Calculated properties

[PBEsol] monoclinic Ca3Ag2Zn (space group C2/m), silver-site cadmium (Cd_Ag), 1 of 8 replaced: energy of substitution = -0.07 eV
[GAM] triclinic CaAl3Ge (space group P1), calcium-site strontium (Sr_Ca), 1 of 5 replaced (remark: doubtful: it includes the strain energy of another functional's geometry): energy of substitution = 0.03 eV
[TM] Si5GeSn4 (space group I-4m2), B substituting for Si (site 3 of 3), 1 in 15 (remark: doubtful: it includes the strain energy of another functional's geometry): energy of substitution = 1.12 eV
[r2SCAN] Ti2CuSn (space group P4/mmm), Au substituting for Cu, 1 in 8: energy of substitution = -0.56 eV
[HSE06] rhombohedral Ni3In2Se2 (space group R-3m), selenium-site tellurium (Te_Se), 1 of 8 replaced: energy of substitution = 0.80 eV
[r2SCAN] monoclinic WSi5C6 (space group P2), carbon-site boron (B_C) (next to 3 Si and 1 W), 1 of 12 replaced: energy of substitution = 0.20 eV
[r2SCAN] tetragonal FeGe2 (space group I4/mcm), germanium-site sodium (Na_Ge), 1 of 16 replaced: energy of substitution = 0.45 eV
[PBEsol] Ti3Se4 (space group P63/m), C substituting for Se (6-fold site), 1 in 16: energy of substitution = 2.41 eV